{"formula": "Ga5Al2P4Sb3", "sg": "No. 160", "xc": "PET-OMAD-S (machine-learned potential)", "K0 [GPa]": 63}
{"formula": "ZrTi3SSe7", "sg": "No. 8", "xc": "r2SCAN+rVV10", "E_form [eV atom⁻¹]": -1.40}
{"formula": "TlCaSbCl6", "sg": "P312", "xc": "DFT-HSE06", "electron band mass [mₑ]": 1.15}
{"formula": "YLu3Cu4C4", "sg": "No. 65", "xc": "SevenNet-l3i5 (machine-learned potential)", "cell volume per atom [Å³/atom]": 15.5}
{"formula": "C12H12Br4CuN2", "sg": "P-1", "case": "at 4 GPa", "xc": "DFT-r2SCAN", "density of states within about 0.4 eV of the Fermi energy [states/eV per atom]": 0.080}
{"formula": "Sr4Sb2Se", "sg": "No. 139", "xc": "HSEsol", "cell volume per atom [Å³/atom]": 37.9}
{"formula": "HfZrOsCo", "sg": "No. 216", "xc": "DFT-r2SCAN", "density of states within about 0.2 eV of the Fermi energy [states/eV per atom]": 0.368, "mean magnitude of the group velocity on the Fermi surface [10⁵ m/s]": 4.714, "spin polarization near the Fermi level [%]": 55.00, "Voigt–Reuss–Hill shear modulus [GPa]": 86.12, "VRH Young's modulus [GPa]": 223.2, "C11 [GPa]": 298.2}
{"formula": "TaVAl6", "sg": "No. 65", "case": "+2% biaxial strain in the (010) plane", "xc": "DFT-PBEsol", "density of states within about 0.4 eV of the Fermi energy [states/eV per atom]": 0.271, "ΔE vs. the undeformed cell [meV atom⁻¹]": 12.03, "average in-plane stress (tensile positive) [GPa]": 6.156}
{"formula": "HfRuGe", "sg": "P-6m2", "case": "on the lattice of NbRuGe", "xc": "DFT-PBEsol", "Debye temperature (elastic) [K]": 311.6}
{"formula": "CaRuC", "sg": "No. 129", "xc": "PET-OMat-S (machine-learned potential)", "E_form [eV atom⁻¹]": 0.05}
{"formula": "Cd3SnSSe3", "sg": "No. 8", "xc": "DFT-PBEsol", "cell volume per atom [Å³/atom]": 22.6}
{"formula": "Li3MgRu4Zn4", "sg": "No. 8", "xc": "DFT-r2SCAN", "cell volume per atom [Å³/atom]": 13.5}
{"formula": "C2H6N10O2", "sg": "No. 2", "case": "+2% biaxial strain in the (001) plane, other dimensions held", "xc": "rVV10", "remark": "doubtful", "electron band mass [mₑ]": 5.28}
{"formula": "Zn2GaAl", "sg": "No. 12", "case": "+1.2% biaxial strain in the (001) plane", "xc": "DFT-r2SCAN", "cell volume per atom [Å³/atom]": 15.6}
{"formula": "LiScNiSi", "sg": "No. 216", "xc": "MACE-MPA-0 (machine-learned potential)", "K0 [GPa]": 111}
{"formula": "Pt2NiAl3", "sg": "P-4m2", "case": "at 16 GPa", "xc": "WC", "density of states within about 0.2 eV of the Fermi energy [states/eV per atom]": 0.466}
{"formula": "TiCo6Al6", "sg": "No. 71", "xc": "DFT-PBEsol", "total magnetic moment per atom [μB per atom]": 0.25}
{"formula": "BaTiS4", "sg": "No. 15", "case": "+1% biaxial strain in the (100) plane", "xc": "DFT-PBEsol", "remark": "doubtful", "electron band mass [mₑ]": 2.46}
{"formula": "Hf9Co11", "sg": "I4/m", "xc": "MACE-MPA-0 (machine-learned potential)", "K0 [GPa]": 153}
{"formula": "Sr2Ca2Sb2S", "sg": "No. 139", "xc": "DFT-PBEsol", "K0 [GPa]": 41}
{"formula": "TiNbSi4", "sg": "C2/m", "case": "+1.5% biaxial strain in the (001) plane", "xc": "MGGAC", "calculated band gap Eg [eV]": 0.00}
{"formula": "Cd2Hg4Se3S3", "sg": "No. 1", "case": "+1% biaxial strain in the (010) plane", "xc": "DFT-PBEsol", "cell volume per atom [Å³/atom]": 27.2}
{"formula": "FeCoPd4Ni10", "sg": "No. 12", "case": "-1% uniaxial strain along [010]", "xc": "DFT-PBEsol", "length of lattice vector a [angstrom]": 5.548, "unit cell dimension b [angstrom]": 14.84, "c lattice constant [angstrom]": 5.119, "density ρ [g/cm^3]": 9.997, "average nearest-neighbor distance [angstrom]": 2.446, "min. Ni–1NN distance [angstrom]": 2.415}
{"formula": "ScGeBiTe4", "case": "freestanding sheet, +1% biaxial strain in its plane", "xc": "GLLB-SC", "direction-averaged hole mass mh (harmonic mean) [mₑ]": 0.549}